Crystal, Symmetry, Case, Theory, Remark, Result
gaseous ZrEt⁺, -, "triplet, rearranged, cation of: ethylzirconium", ωB97X-D3(BJ), -, zero-point vibrational energy 1.707 eV; ω_min (harmonic) 99 cm⁻¹; highest normal-mode frequency (harmonic) 3197 cm⁻¹
bare Ru(0001), -, "reaction C2F3O2* → CF3* + CO2 at a full inhibitor layer of CF3COOH (bound by CF3COOH → C2O2F3* + ½ H2; 6.3 per nm²), 1.57 nm² cell", transition-state theory on rev-vdW-DF2//r2SCAN+rVV10, r2SCAN+rVV10 missed its lab check on layers' densities and losses; other bonds change too; with estimated vibrations, Arrhenius Ea of the forward reaction at 250 °C 1.97 eV; log10(kf/s⁻¹) at 250 °C -5.8; log10 of the back-reaction rate constant in s⁻¹ at 250 °C 8.3
threefold-coordinated N with a dangling bond (bonded to two Si and one Ga) near Si3N4/GaN interfaces on polar GaN faces, -, "1.4 Å into the amorphous Si3N4 from interface 1, the Ga face, (0001), of GaN against Si3N4, Fermi level at the VBM of GaN, against H2 molecules", r²SCAN, one site in one model; not checked against measurements, formation energy of the defect in charge state -1 relative to the same site passivated by hydrogen 2.65 eV
"TiO2(101) (anatase, clean surface)", -, "ordered monolayer of the sulfonic acid C4H10O3S (R-SO3H → RSO3* + H*, R = butyl, H* on a surface anion), molecular coverage 5.17 nm⁻², 2 per periodic cell", rev-vdW-DF2, this kind of calculation missed its lab check; such tilts were far too large, average tail tilt angle from the surface normal 17.5 degrees
gaseous Ta(NtBu)Cl, -, name: (tert-butylimido)chlorotantalum, r2SCAN-D4//ωB97X-D3(BJ), -, relative electronic energy of the triplet (singlet = 0) 0.04 eV
amorphous In-Zn-O with In:Zn = 1:1, -, "O atom (neighbours In at 2.06 Å (which has 5 O), In at 2.14 Å (5 O), In at 2.19 Å (6 O); 3.16 Å from the defect) at an O vacancy (charge 0; the missing O was bonded to 3 In and 1 Zn; nearest metals In at 2.0 Å, In at 2.4 Å, Zn at 2.6 Å, In at 2.8 Å and Zn at 3.4 Å)", HSE06 ΔSCF on r2SCAN geometries, not checked against measurements; a learned potential made the glass, O 1s XPS binding energy shift vs. the mean over O atoms in the defect-free film -0.45 eV
silicon-I, -, "Sn at a substitutional site paired with C at a substitutional site (SnSi–CSi), charge 0, atom: Si with 1 C at 1.98 Å and 3 Si at 2.38 to 2.41 Å, 2.0 Å from the defect", HSE06 ΔSCF on r2SCAN geometries, such values missed their lab check; one k-point can split like atoms by about 0.3 eV; the frozen core may make Si's shifts 10 to 20% too large, Si 2p BE shift vs. pristine crystal 0.62 eV
zinc-blende gallium(III) arsenide, "F-43m, #216", "gallium–arsenic divacancy (VGa–VAs), charge -1, spin 1/2, about Cs symmetry, nucleus: Ga with 3 As at 2.47 Å, with the most spin", HSE, this charge is never the stable one; the isotropic part lacks core polarization, isotropic hyperfine parameter a(⁶⁹Ga) 1133 MHz; axial hyperfine coupling constant b of ⁶⁹Ga (with A∥ = a + 2b) 75.8 MHz